Calculated properties

monoclinic Sn₃Pt₂S₁₀ in C2/m was studied in rVV10 (remark: doubtful), where its CBM effective mass equals 0.63 m₀. monoclinic Pb₆Sn₄S₆Te₃Se in Cm was studied in r2SCAN (remark: doubtful: the gap is so narrow that the bands may be inverted), where its CBM effective mass equals 0.12 m₀. tetragonal PH₄Br in P4/nmm was studied in rVV10, where its CBM effective mass equals 0.44 m₀. Within TASK, monoclinic GaAl₂Te₃ in C2/m is found to have a CBM effective mass of 0.39 m₀.